[LDA] Zr4GaPN2 [P-6m2], (11-20) surface, 6.6 Å film: WF = 3.42 eV
[r²SCAN] CrAl8 [I4/mmm], (001) surface, 3.9 Å film: WF = 4.50 eV
[HSE06] In6TeS2Se3, Cl substituting for Se (site 1 of 3) in a sheet, 11.1% Cl (remark: doubtful: the k-mesh, or the interpolation on it, may be too coarse): WF = 4.24 eV
[GGA-PBEsol] Fe3Ir [R-3m], (0001) surface, 4.3 Å film: WF = 4.36 eV